{"formula": "NaAlSiSe4", "sg": "I-4", "xc": "r²SCAN, averaged at 300 K, over all directions", "average hole effective mass [mₑ]": 1.73}
{"formula": "InSnAsO6", "sg": "P-31c", "xc": "r²SCAN+rVV10, averaged at 300 K", "average hole effective mass [mₑ]": 5.68}
{"formula": "monoclinic GaSbO4", "sg": "P21/c", "xc": "r²SCAN+rVV10, averaged at 300 K", "average hole effective mass [mₑ]": 1.57}
{"formula": "MgZnO2", "sg": "Cmmm", "xc": "r²SCAN+rVV10, averaged at 300 K", "average hole effective mass [mₑ]": 2.78}
{"formula": "orthorhombic BiInO3", "sg": "Pna21", "xc": "r²SCAN, without spin-orbit coupling, averaged at 300 K, over all directions", "average hole effective mass [mₑ]": 3.14}
{"formula": "rhombohedral MgSnF6", "sg": "R-3", "xc": "r²SCAN+rVV10, averaged at 300 K", "average hole effective mass [mₑ]": 9.68}
{"formula": "trigonal Ga2AlGe3As3O18", "sg": "P312", "xc": "r²SCAN+rVV10, averaged at 300 K", "average hole effective mass [mₑ]": 2.13}
{"formula": "orthorhombic Li6MgTe4", "sg": "Cmcm", "xc": "r²SCAN+rVV10, without spin-orbit coupling, averaged at 300 K, over all directions", "average hole effective mass [mₑ]": 0.91}
{"formula": "monoclinic Ge2SiO6", "sg": "C2/m", "xc": "r²SCAN+rVV10, averaged at 300 K", "average hole effective mass [mₑ]": 2.61}
{"formula": "monoclinic Sr3As2S6", "sg": "P21/c", "xc": "r²SCAN, without spin-orbit coupling, averaged at 300 K, over all directions", "average hole effective mass [mₑ]": 2.62}
{"formula": "monoclinic InGa3(BO3)4", "sg": "C2/c", "xc": "r²SCAN+rVV10, averaged at 300 K", "average hole effective mass [mₑ]": 5.20}
{"formula": "rhombohedral SrCaS2", "sg": "R-3m", "xc": "r²SCAN+rVV10, without spin-orbit coupling, averaged at 300 K, over all directions", "average hole effective mass [mₑ]": 0.91}